Calculated properties

r2SCAN+rVV10 predicts that rutile-type TiO2 with 2 substitutional In on the Ti sublattice and 2 interstitial Li per 8-formula-unit cell (most stable of the configurations tested, unstressed C2 structure, axes as in ideal rutile with a ≤ b) (remark: this method missed its lab check; the cell is polar, so this may be a frozen ferroelectric's response; undoped rutile TiO2 comes out much too soft) has a frequency of the soft mode polarized along a of 198 1/cm, a soft-mode frequency ωs in the b direction of 198 1/cm, a soft-mode frequency along the c axis of 73 1/cm, a fractional soft-mode contribution to ε_ion along a of 0.28, a soft-mode share of the b-axis lattice permittivity of 0.44 and a ratio of the soft-mode dielectric strength to the ionic permittivity along c of 0.18.